Computed values

| formula | symmetry | case | method | remark | electron effective mass m* [mₑ] |
|---|---|---|---|---|---|
| ordered In$_{0.5}$Ga$_{0.5}$S$_{0.5}$Se$_{0.5}$ | - | ultrathin sheet, biaxial strain ε$_∥$ = +1.5% | WC | - | 0.31 |
| NaSrRhF6 | P312 | biaxial ε∥ = +2.4%, (0001) plane | PBEsol | doubtful | 4.71 |